Simulation summary

formula  space group  system  theory  result
MnCo3Ga4  P4/mmm  +3% uniaxial strain along [001], other dimensions held  PBEsol+DMFT  maximum PM-phase persistent d-shell moment 2.901 Bohr magnetons; maximum instantaneous local moment of a d shell 3.225 Bohr magnetons
antiperovskite tetracobalt nitride  -  biaxial ε<sub>∥</sub> = -1.5%, (111) plane  PBEsol+DMFT  maximum PM-phase persistent d-shell moment 1.707 Bohr magnetons; maximum instantaneous local moment of a d shell 1.916 Bohr magnetons; mass enhancement factor 3.305
Sr<sub>2</sub>K<sub>2</sub>NiO<sub>2</sub>Se<sub>2</sub>  I4/mmm  -  PBEsol+DMFT  maximum PM-phase persistent d-shell moment 1.882 Bohr magnetons; maximum instantaneous local moment of a d shell 1.915 Bohr magnetons
Ir2PtNi  I-4m2  +1.5% biaxial strain in the (001) plane, other dimensions held  PBEsol+DMFT  maximum PM-phase persistent d-shell moment 0.231 Bohr magnetons; maximum instantaneous local moment of a d shell 1.064 Bohr magnetons; mass enhancement factor 1.316
Ti<sub>2</sub>CS  R3m  cell parameters taken from Hf<sub>2</sub>CS  PBEsol+DMFT  maximum PM-phase persistent d-shell moment 0.020 Bohr magnetons; maximum instantaneous local moment of a d shell 1.549 Bohr magnetons; mass enhancement factor 1.158
Cr<sub>3</sub>Co<sub>6</sub>InGa<sub>2</sub>  Immm  -  PBEsol+DMFT  maximum PM-phase persistent d-shell moment 2.725 Bohr magnetons; maximum instantaneous local moment of a d shell 3.171 Bohr magnetons
SrRu<sub>2</sub>Si<sub>2</sub>  I4/mmm  -  PBEsol+DMFT  maximum PM-phase persistent d-shell moment 0.050 Bohr magnetons; maximum instantaneous local moment of a d shell 1.393 Bohr magnetons; mass enhancement factor 1.079
ScZrV2Sb2  I4mm  -  PBEsol+DMFT  maximum PM-phase persistent d-shell moment 0.355 Bohr magnetons; maximum instantaneous local moment of a d shell 1.940 Bohr magnetons; mass enhancement factor 1.337